Simulation summary

Task: estimate the r2SCAN result for a nanosheet of FeNiPBr (in-plane uniaxial ε = +0.8%, ⊥ shortest lattice translation) (remark: doubtful).
Answer: work function φ 4.87 eV

Q: What does LDA give for orthorhombic VO$_2$ (space group Imma) (FM ordering) (remark: doubtful: it includes the strain energy of another functional's geometry)?
A: The formation energy per atom is -2.63 eV atom⁻¹.
Measurements on V2O4 (α, P21/c) find a formation enthalpy of -341.1 kcal/mol (298 K).